First-principles data

Calculations on polar orthorhombic (Pca21) ZrO2 with Al on 6.25% of the cation sites, Ce on 3.12% of the cation sites and compensating vacancies on 1.56% of the O sites (stress-free, one quasi-random Zr29Al2CeO63 cell) with DFT (LDA) (remark: not checked against measurements) yield a mean optical dielectric constant of 5.48.
With DFT (LDA), we obtain for t-Hf0.5Zr0.5O2 (P42/nmc) with 3.12% N on the anion sites and 1.56% compensating O vacancies (per O site) (on a (001) polar-phase template at 0% epitaxial strain, in its own energetically favored orientation, one Hf16Zr16O61N2 quasirandom configuration) (remark: not checked against measurements) a mean optical dielectric constant of 5.46.
With hybrid DFT (HSE06), we obtain for P42/nmc tetragonal ZrO2 containing 6.25% barium and 6.25% molybdenum on the metal sites (fully relaxed, single Zr28Ba2Mo2O64 SQS) (remark: not checked against measurements; the tetragonal cell is distorted, and is tetragonal only on average) a mean optical dielectric constant of 4.71.
With DFT (r2SCAN), we obtain for La-doped tetragonal (P42/nmc) ZrO2 with La on 6.25% of cation sites and compensating vacancies on 1.56% of O sites (on a (111) polar-phase template at 0% epitaxial strain, in its own energetically favored orientation, one Zr30La2O63 quasirandom configuration) (remark: not checked against measurements) a mean optical dielectric constant of 5.00.
Calculations on Sc-doped tetragonal (P42/nmc) Hf0.5Zr0.5O2 with Sc on 12.5% of cation sites and compensating vacancies on 3.12% of O sites (on a (111) polar-phase template at -2% epitaxial strain, in its own energetically favored orientation, one Hf14Zr14Sc4O62 quasirandom configuration) with DFT (LDA) (remark: not checked against measurements) yield a mean optical dielectric constant of 5.33.
With r2SCAN+rVV10, we obtain for tetragonal (P42/nmc) Hf0.5Zr0.5O2 with Ge on 6.25% of the cation sites and Ti on 6.25% of the cation sites (stress-free, one quasi-random Hf14Zr14Ge2Ti2O64 cell) (remark: not checked against measurements; the cell is held, and may deform if free) a mean optical dielectric constant of 4.96.
With DFT-PBEsol, we obtain for yttrium-doped HfO2, monoclinic P21/c polymorph, 6.25% cation-site substitution, 1.56% of O sites vacant as compensation (fully relaxed, single Hf30Y2O63 SQS) (remark: not checked against measurements) a mean optical dielectric constant of 4.88.
Calculations on polar orthorhombic (Pca21) ZrO2 with Nd on 12.5% of the cation sites and compensating vacancies on 3.12% of the O sites (fully relaxed, single Zr28Nd4O62 SQS) with r2SCAN+rVV10 (remark: not checked against measurements; the polar phase is strongly distorted) yield a mean optical dielectric constant of 4.93.